Simulation summary

## MgSnN$_2$ [P3m1]
PET-MAD-S 1.6 (machine-learned potential) results
softest optical mode frequency at q = 0 (negative if unstable): 140.7 cm⁻¹

## InP, +2% biaxial (001) strain at constant perpendicular cell length
CHGNet 0.3.0 (machine-learned potential) results
strain energy: 6.470 meV per atom
avg. in-plane stress (+ = tension): 1.840 GPa

## InGaTe$_2$, two-dimensional (2D) nanosheet
DFT-PBE results
remark: doubtful
electron affinity: 4.1 eV

## Zr2N2O [I4/mmm]
revTPSS results
remark: doubtful
electron effective mass: 0.33 mₑ

## CoNi$_3$O$_4$ [Cmmm], +1% uniaxial strain parallel to [001]
DFT-PBE results
cell length a: 6.000 Å
lattice parameter b: 8.392 Å
cell parameter along the c axis: 3.026 Å
theoretical density: 6.518 g/cm3
⟨d$_{NN}$⟩: 2.096 Å
minimum distance from Co to its nearest neighbors: 2.090 Å

## Ta$_5$NbN$_6$ [Cm], +1% (010) biaxial strain
revTPSS results
average DOS within approximately ±0.4 eV of the Fermi level: 0.116 states/eV per atom

## CuGaPCl [R3m]
DFT-PBEsol results
cell volume per atom: 20 Å³ per atom

## Pt$_3$SSe$_5$ [P3m1], +3% (0001) biaxial strain
PBE+D3(BJ) results
cell length a: 3.854 Å
cell parameter along the c axis: 13.75 Å
theoretical density: 9.505 g/cm3
⟨d$_{NN}$⟩: 2.529 Å
minimum distance from Pt to its nearest neighbors: 2.481 Å
distance from platinum to the furthest atom in its first coordination sphere: 2.545 Å

## InCl$_2$ [Pnna]
DFT-PBEsol results
remark: without LO-TO splitting
highest-frequency Γ mode without LO–TO splitting: 324 cm⁻¹

## Zn2SSe [P3m1]
DFT-PBEsol results
remark: without LO-TO splitting
highest-frequency Γ mode without LO–TO splitting: 303 cm⁻¹

## WMoTe4 [P-6m2]
rev-vdW-DF2 results
second-order elastic constant C$_{33}$: 46.76 GPa
second-order elastic constant C$_{44}$: 20.83 GPa
Hill-averaged Poisson ratio: 0.185

## Cu$_2$CdO$_4$ [I4$_1$/amd]
DFT (LDA) results
cell volume per atom: 12 Å³ per atom

## TiNiSi2 [P4/mmm]
DFT-r2SCAN results
average DOS within approximately ±0.2 eV of the Fermi level: 0.444 states/eV per atom
mean carrier speed at the Fermi energy: 4.597 10⁵ m/s

## rock-salt ZnO [Fm$\bar{3}$m], +4.5% biaxial (001) strain at constant perpendicular cell length
DFT-PBE results
⟨d$_{NN}$⟩: 2.169 Å
minimum distance from O to its nearest neighbors: 2.169 Å
distance from oxygen to the furthest atom in its first coordination sphere: 2.267 Å

## TiSeS [P$\bar{3}$m1], -0.8% uniaxial strain parallel to [11$\bar{2}$0]
DFT (LDA) results
calculated E$_{gap}$: 0.0 eV

## Ga5Al3P4As4 [Cm]
SevenNet-l3i5+D3(BJ) (machine-learned potential) results
E$_{form}$: -0.4 eV per atom